First-principles data

When iron replacing tantalum (Fe$_\text{Ta}$) in ferroelectric LiTaO$_3$ is calculated with DD-RSH-CAM, the nearest-neighbour distance d$_{NN}$ of Fe (neighbour: O), charge +5 is 1.88 Å, the displacement of Fe from the lattice site in charge state +5 is 0.26 Å, the nearest-neighbour distance d$_{NN}$ of Fe (neighbour: O), charge +4 is 1.79 Å, the displacement of Fe from the lattice site in charge state +4 is 0.33 Å, the nearest-neighbour distance d$_{NN}$ of Fe (neighbour: O), charge +3 is 1.82 Å and the displacement of Fe from the lattice site in charge state +3 is 0.38 Å.